## hexagonal ZnO (P63mc) with F substituting for 2.78% of the O atoms (1.2×10²¹ cm⁻³), periodic array of neutral dopants, at the undoped r2SCAN lattice, no spin-orbit coupling
HSE06 on r²SCAN geometries results
remark: not checked against measurements
scattering potential of the dopant for conduction electrons (product of cell volume and r.m.s. matrix element, wave vector change 0.60 Å⁻¹, 1.05 eV from the band edge): 41 eV Å³

## F-43m phase of GaAs with Te-for-As substitution at 6.25% of the As positions (doping level 1.4×10²¹ cm⁻³), periodic array of neutral dopants, at the undoped r2SCAN lattice, no spin-orbit coupling
r2SCAN results
remark: not checked against measurements
scattering potential of the dopant for conduction electrons (product of cell volume and r.m.s. matrix element, wave vector change 1.11 Å⁻¹, 0.41 eV from the band edge): 12 eV Å³

## β-Ga<sub>2</sub>O<sub>3</sub> (C2/m) with 8.33% Ge occupancy of the Ga sublattice (N_Ge = 3.2×10²¹ cm⁻³), periodic array of neutral dopants, site beside 4 O, at the undoped r2SCAN lattice, site symmetry m, no spin-orbit coupling
r2SCAN results
remark: not checked against measurements; another form is close in energy, and other methods may prefer it
scattering potential of the dopant for conduction electrons (product of cell volume and r.m.s. matrix element, wave vector change 0.87 Å⁻¹, 1.74 eV from the band edge): 100 eV Å³

## As-doped Si<sub>3</sub>Ge (P-4m2, 0.694% of Si sites substituted, 2.5×10²⁰ cm⁻³), ordered alloy, periodic array of neutral dopants, site beside 2 Si and 2 Ge, at the undoped r2SCAN lattice, site symmetry mm2, no spin-orbit coupling
LAK on r²SCAN geometries results
remark: not checked against measurements; another form is close in energy, and other methods may prefer it
scattering potential of the dopant for conduction electrons (product of cell volume and r.m.s. matrix element, wave vector change 0.38 Å⁻¹, 0.18 eV from the band edge): 54 eV Å³